Q: What does OFR2 give for Be2Cd2SeS3 in Pm?
A: The electron band mass is 0.24 m0.

Task: estimate the DFT (PBEsol) result for Ta10MoW intermetallic in C2/m (-1.5% biaxial strain in the (001) plane).
Answer: V/N 17 Å3/atom

Q: What does hybrid DFT (HSE06) give for LaCu2Ga intermetallic in R-3m?
A: The C13 is 52.00 GPa, the C33 is 83.02 GPa, the C44 is 21.91 GPa, the Hill-averaged Poisson ratio is 0.318, the longitudinal sound speed in the polycrystalline material is 4.003 km s⁻¹ and the transverse elastic wave velocity in the polycrystal is 2.068 km s⁻¹.

Task: estimate the hybrid DFT (HSE06) result for Ge6S3Se2Te in C2/m (remark: doubtful: it includes the strain energy of another functional's geometry).
Answer: enthalpy of formation -0.1 eV per atom

Q: What does DFT (r2SCAN) give for CoIrF6 in R-3 (at 3 GPa)?
A: The lowest Γ-point phonon frequency excluding acoustic modes (imaginary reported as negative) is -508.4 cm-1.

Task: estimate the MN15-L result for CsLaO2 (cesium lanthanum oxide) in P63/mmc.
Answer: calculated VBM–CBM gap 3.1 eV

Q: What does AM05 give for Ba2ScFeO6 (barium scandium iron oxide) in Fm-3m (remark: not the ground state; doubtful: it includes the strain energy of another functional's geometry)?
A: The enthalpy of formation is -2.7 eV per atom.

Q: What does DFT (LDA) give for At2I in C2?
A: The enthalpy of formation is -0.4 eV per atom.

Task: estimate the DFT (r2SCAN) result for AuSn2 intermetallic in R-3m (+0.75% shear strain between [11-20] and [0001]).
Answer: DOS near E_F (about ±0.2 eV) 0.481 states/eV per atom, mean Fermi velocity ⟨v_F⟩ 9.826 10⁵ m/s, strain energy 0.033 meV/atom and shear stress τ 0.043 GPa

Q: What does DFT (PBEsol) give for CdPtSn2O6 (cadmium platinum tin oxide) in Cmmm (+1.5% uniaxial strain along [001])?
A: The DOS near E_F (about ±0.2 eV) is 0.076 states/eV per atom, the strain energy is 1.824 meV/atom and the uniaxial stress σ (positive in tension) is 3.107 GPa.

Task: estimate the DFT (PBEsol) result for MoSi2-type Au2Al in I4/mmm (+1% biaxial strain in the (001) plane).
Answer: lowest Γ-point phonon frequency excluding acoustic modes (imaginary reported as negative) 93.18 cm-1

Task: estimate the HSEsol result for WIr4Al5 intermetallic in P4/mmm.
Answer: V/N 13 Å3/atom

Task: estimate the PET-OMat-S (machine-learned potential) result for diniobium nitride in R-3m.
Answer: lowest Γ-point phonon frequency excluding acoustic modes (imaginary reported as negative) 142.1 cm-1

Task: estimate the DFT (PBEsol) result for ScRuNiGa intermetallic in F-43m.
Answer: enthalpy of formation -0.5 eV per atom

Q: What does PBEsol+D3(BJ) give for Mg5SeTe4 in I-4m2 (remark: without LO-TO splitting)?
A: The top zone-centre optical mode is 308 cm-1.

Task: estimate the SevenNet-l3i5+D3(BJ) (machine-learned potential) result for CdSbO2F in P21/m (+0.5% biaxial strain in the (100) plane).
Answer: lowest Γ-point phonon frequency excluding acoustic modes (imaginary reported as negative) -54.54 cm-1